Within TPSS, Hf2TiRu (space group P4/mmm) (+1.5% biaxial strain in the (001) plane) (remark: doubtful) is found to have an energy relative to the unstrained cell of 5.041 meV/atom. Ag₃Au₈ (space group C2/m) (under biaxial strain of +3% in the (001) plane) was studied in EAM (force field), where its energy relative to the unstrained cell equals 9.666 meV/atom and its mean in-plane stress, positive in tension equals 2.752 GPa. AlInO₆W (space group P3̄1c) (under biaxial strain of +1.2% in the (112̄0) plane) was studied in DFT-PBEsol, where its energy relative to the unstrained cell equals 2.583 meV/atom and its mean in-plane stress, positive in tension equals 3.397 GPa. BiO₆Ru₂ (space group P3̄1m) (+3% biaxial strain in (0001), no Poisson relaxation) was studied in SevenNet-0 (machine-learned potential), where its energy relative to the unstrained cell equals 21.39 meV/atom and its mean in-plane stress, positive in tension equals 8.829 GPa. Within DFT-PBEsol, cubic antiperovskite OSnSr₃ (under biaxial strain of -1% in the (001) plane) is found to have an energy relative to the unstrained cell of 1.743 meV/atom and a mean in-plane stress, positive in tension of -1.097 GPa. Within MS0, ordered Sn₀.₈Ge₀.₂Te (space group I4/mmm) (+1.5% axial strain in the [001] direction) is found to have an energy relative to the unstrained cell of 2.771 meV/atom and a uniaxial stress, positive in tension of 2.011 GPa. Al₃CoW₂ (space group R3̄m) (under biaxial strain of -3% in the (0001) plane) was studied in EAM (force field) (remark: doubtful: it relaxed to a cell whose proportions differ from the given one's by over 8%), where its energy relative to the unstrained cell equals 23.68 meV/atom and its mean in-plane stress, positive in tension equals -8.500 GPa. W (-0.75% axial strain in the [111] direction) was studied in PET-OMat-S (machine-learned potential), where its energy relative to the unstrained cell equals 1.012 meV/atom and its uniaxial stress, positive in tension equals -2.746 GPa. Within PET-OMAD-S+D3(BJ) (machine-learned potential), RuO4 (space group C2/c) (-3% biaxial strain in the (100) plane, other dimensions held) is found to have an energy relative to the unstrained cell of 2.733 meV/atom and a mean in-plane stress, positive in tension of -1.083 GPa. Within PET-OMat-S (machine-learned potential), Ag₄La₅Sn (space group P4/mmm) (applied [110]–[001] shear of +3.38%) is found to have an energy relative to the unstrained cell of 2.018 meV/atom and a shear stress of 0.665 GPa. Within DFT-PBEsol, As₂CsO₈Ta (space group C2/m) (under biaxial strain of +0.5% in the (010) plane) is found to have an energy relative to the unstrained cell of -0.040 meV/atom and a mean in-plane stress, positive in tension of 0.197 GPa. Within GFN1-xTB (tight binding), ordered Sn₀.₆Ge₀.₄ (space group Cm) (applied [100]–[010] shear of +1.2%) is found to have an energy relative to the unstrained cell of -1.080 meV/atom and a shear stress of 0.174 GPa. Co₃Ni₄ (space group I4/mmm) (+2.4% uniaxial deformation along [001], cell otherwise fixed) was studied in MEAM (force field), where its energy relative to the unstrained cell equals 5.331 meV/atom and its uniaxial stress, positive in tension equals 6.348 GPa. Within DFT (LDA), Bi₂O₂Se (space group I4/mmm) (applied [001]–[100] shear of +0.75%) is found to have an energy relative to the unstrained cell of 0.079 meV/atom and a shear stress of 0.167 GPa. Within DFT-PBEsol, Fe₄GaTi₃ (space group P4/mmm) (under biaxial strain of +3% in the (001) plane) is found to have an energy relative to the unstrained cell of 26.99 meV/atom and a mean in-plane stress, positive in tension of 11.62 GPa. Within MACE-MPA-0 (machine-learned potential), Ba₃NbO₉SrTa (space group P3m1) (under biaxial strain of +3% in the (0001) plane) is found to have an energy relative to the unstrained cell of 14.66 meV/atom and a mean in-plane stress, positive in tension of 4.765 GPa. Cd₂Hg₂STe₃ (space group P1) (-3% uniaxial deformation along [001], cell otherwise fixed) was studied in DFT (r2SCAN), where its energy relative to the unstrained cell equals 5.644 meV/atom and its uniaxial stress, positive in tension equals -1.730 GPa. Hf₄MgNi₆Ti (space group Imm2) (under biaxial strain of +0.5% in the (001) plane) was studied in CHGNet 0.3.0 (machine-learned potential), where its energy relative to the unstrained cell equals 0.298 meV/atom and its mean in-plane stress, positive in tension equals 0.550 GPa. Within PET-OMat-S (machine-learned potential), Fe₄MnPd₄Pt₃ (space group Pmmm) (applied [100]–[010] shear of +3%) (remark: not the ground state) is found to have an energy relative to the unstrained cell of 4.096 meV/atom and a shear stress of 3.053 GPa. Fe2Pd3Pt2Ni (space group Amm2) (-3% uniaxial strain along [010]) was studied in DFT-PBEsol (remark: doubtful), where its energy relative to the unstrained cell equals 11.50 meV/atom. Bi₄InSe₇ (space group P3̄m1) (+2% biaxial strain in (0001), no Poisson relaxation) was studied in rVV10, where its energy relative to the unstrained cell equals 6.652 meV/atom and its mean in-plane stress, positive in tension equals 1.802 GPa. Within PET-MAD-S 1.6+D3(BJ) (machine-learned potential), HInS (space group Pm) (+1% axial strain in the [001] direction) (remark: doubtful) is found to have an energy relative to the unstrained cell of 0.318 meV/atom and a uniaxial stress, positive in tension of 0.498 GPa. ordered Si₂.₅Sn₁.₅C (space group Cm) (+2% uniaxial deformation along [010], cell otherwise fixed) was studied in SevenNet-0 (machine-learned potential), where its energy relative to the unstrained cell equals 3.201 meV/atom and its uniaxial stress, positive in tension equals 2.512 GPa. Al₂Co₃Fe (space group P4/mmm) (+1% axial strain in the [001] direction) was studied in MACE-MPA-0 (machine-learned potential), where its energy relative to the unstrained cell equals 0.667 meV/atom and its uniaxial stress, positive in tension equals 1.824 GPa.